Calculated properties

Task: estimate the r²SCAN result for IrPtP (P2₁/c).
Answer: Ir 5d electron count per atom (filled states) 7.9, occupied Ir 5d band center relative to the Fermi level -3.19 eV, Pt 5d electron count per atom (filled states) 8.9, occupied Pt 5d band center relative to the Fermi level -3.69 eV, P 3p electron count per atom (filled states) 3.3 and occupied P 3p band center relative to the Fermi level -5.46 eV